Simulation summary

Pb2TiSnO6 (P4/mmm), at 6 GPa | DFT (PBE) | hole conductivity effective mass (directional harmonic mean) 0.486 m_0
Ge7Si6Sn (R3), +0.8% biaxial strain in the (0001) plane | DFT (PBEsol) (remark: doubtful: the result may have an error that comes from the set-up or the analysis) | hole conductivity effective mass (directional harmonic mean) 0.126 m_0
InGaS3 (R-3) | DFT (PBE) (remark: doubtful: the gap is so narrow that the bands may be inverted) | hole conductivity effective mass (directional harmonic mean) 0.643 m_0
ordered Ge0.1Si0.9 (R3m), -1.5% biaxial strain in the (0001) plane | GFN1-xTB (tight binding) | hole conductivity effective mass (directional harmonic mean) 0.297 m_0 | energy relative to the unstrained structure 5.719 meV per atom | average in-plane normal stress (+ tensile, − compressive) -2.824 GPa